Formula & Space group & Case & Method & Result \\
\hline
Lu₂TlF₇ & Cmmm, orthorhombic & - & HSE06 & formation enthalpy -3.8 eV atom⁻¹ \\
Ta₈CuAuAlGa & P422, tetragonal & - & PBEsol & atomic volume 17 Å^3/atom \\
Sc₂TaNbGe₂ & P4̄m2, tetragonal & (001) slab, film 14.7 angstroms in thickness & r2SCAN & work function 2.6 eV \\
Zn₇Al & I4/mmm, tetragonal & (100) slab, film 5.8 angstroms in thickness & r2SCAN+D3(BJ) & surface energy per unit area 1.3 J/m2 \\